Calculated properties

Q: What does r2SCAN meta-GGA give for orthorhombic Cu₃Ga intermetallic (space group Pmmn, orthorhombic)?
A: The bulk modulus is 150 GPa.

Q: What does r2SCAN meta-GGA give for cubic Ag₃Ge₅P₆ (space group I-43m, cubic)?
A: The ΔHf is -0.05 eV/atom.

Q: What does r2SCAN meta-GGA give for V_{N}× in monoclinic Sc₃Hf₄N₈ (scandium hafnium nitride) (space group C2/m, monoclinic) (N-rich)?
A: The formation energy E_f is 3.04 eV.

Q: What does r2SCAN meta-GGA give for BaTa2O6 (space group P-31m)?
A: The self-trapped electron level depth is 2.48 eV and the electron self-trapping energy is 0.99 eV.

Q: What does HSE06 hybrid DFT give for Cd3UO6 (space group P21/c)?
A: The calculated direct band gap is 3.58 eV and the calculated band gap including spin-orbit coupling is 3.31 eV.

Q: What does r2SCAN meta-GGA give for ScTaC (space group Pmmn)?
A: The volume per atom is 15.4 Å3/atom.

Q: What does r²SCANh give for rhombohedral YScSe₂ (yttrium scandium selenide) (space group R3m, rhombohedral)?
A: The calculated bandgap is 0.00 eV.

Task: estimate the r2SCAN meta-GGA result for monoclinic Rh₇Pt₃ intermetallic (space group C2/m, monoclinic).
Answer: ΔHf -0.02 eV/atom

Q: What does r2SCAN meta-GGA give for Pb2(PO4)I (space group P21/c)?
A: The bulk modulus is 28 GPa.

Task: estimate the r2SCAN meta-GGA result for tetragonal CaFe₂Si₂ (calcium iron silicide) (space group I4/mmm, tetragonal).
Answer: D_calc 4.37 g/cm^3, E_compound − E_competing phases 33 meV/atom, atomization energy per atom 4.50 eV/atom and density of states at the Fermi energy 0.37 per eV per atom

Task: estimate the r2SCAN meta-GGA result for Nᵢ in monoclinic Ta₅Rh intermetallic (space group C2/m, monoclinic).
Answer: binding energy of a single interstitial N atom 2.11 eV, effective volume of one added nitrogen atom 7.3 Å³ and change in total magnetic moment of the cell on adding one N atom 0.00 μ_B

Q: What does r2SCAN meta-GGA give for triclinic Ba₅In₅O₁₂ (barium indium oxide) (space group P-1, triclinic)?
A: The bulk modulus is 100 GPa.